First-principles data

GaIn2Hf [No. 119] | OFR2 | atomic volume: 19.9 Å³/atom
NaCl-type SnSe, +2.4% uniaxial strain along [110], other dimensions held | LDA (remark: doubtful; without LO-TO splitting) | highest Γ-point phonon frequency: 35 cm⁻¹